Simulation summary

According to DFT-LDA, B2 RuV has a density of states within about 0.2 eV of the Fermi energy of 1.556 states/eV per atom and a Fermi-surface average of vF of 3.157 10⁵ m/s.

According to DFT (PBEsol), PtSrBa (space group #107) (constrained to the BaSrCu lattice) has a density of states within about 0.2 eV of the Fermi energy of 0.629 states/eV per atom and a c-axis unscreened plasma energy of 2.369 eV.

At the WC level, GaZnNiSr (space group #160) (constrained to the SrAgZnGa lattice) shows a density of states within about 0.2 eV of the Fermi energy of 0.604 states/eV per atom and a Fermi-surface average of vF of 4.639 10⁵ m/s.

According to hybrid DFT (HSE06), ZnPdSr2N (space group #123) has a density of states within about 0.2 eV of the Fermi energy of 0.336 states/eV per atom, a VRH shear modulus G of 31.76 GPa, a modulus of elasticity (Hill average) of 79.74 GPa, a C11 of 96.86 GPa, a C12 of 27.65 GPa and a C13 of 31.74 GPa.

At the HSEsol level, Au2Y2Te (space group #187) shows a density of states within about 0.2 eV of the Fermi energy of 0.669 states/eV per atom.

At the HISS level, HfZr3Ge2N2 (space group P3m1) shows a density of states within about 0.2 eV of the Fermi energy of 0.312 states/eV per atom.

According to LAK, L12 Pt3Ti (space group #221) (-1% [111] uniaxial strain) has a density of states within about 0.2 eV of the Fermi energy of 0.342 states/eV per atom, a Fermi-surface average of vF of 2.792 10⁵ m/s, a ΔE vs. the undeformed cell of 1.582 meV/atom and an applied uniaxial stress (σ > 0 for tension) of -3.249 GPa.

At the rev-vdW-DF2 level, Ga2YLaSi2 (space group #164) shows a density of states within about 0.2 eV of the Fermi energy of 0.233 states/eV per atom.

According to DFT (PBEsol), Sn3Ni2 (space group #164) (constrained to the Ni2In3 lattice) has a density of states within about 0.2 eV of the Fermi energy of 0.490 states/eV per atom, a ħω_p (directional average) of 5.627 eV, an ωp (basal plane) of 5.421 eV, a c-axis unscreened plasma energy of 6.018 eV, a direction-averaged ρλ of 10.86 10⁻¹⁶ Ω m² and an ab-plane ρ × λ of 11.85 10⁻¹⁶ Ω m².

According to DFT-LDA, ordered W0.75Mo0.25 (space group #25) (remark: doubtful) has a density of states within about 0.2 eV of the Fermi energy of 0.370 states/eV per atom.

At the DFT (r2SCAN) level, ZnAgTi (space group #187) shows a density of states within about 0.2 eV of the Fermi energy of 0.653 states/eV per atom and a Fermi-surface average of vF of 3.470 10⁵ m/s.

According to DFT (PBEsol), Cu2ZrY (space group #38) (constrained to the YZrPd2 lattice) has a density of states within about 0.2 eV of the Fermi energy of 1.062 states/eV per atom, a Fermi-surface average of vF of 2.001 10⁵ m/s, a ħω_p (directional average) of 2.777 eV and a direction-averaged ρλ of 16.55 10⁻¹⁶ Ω m².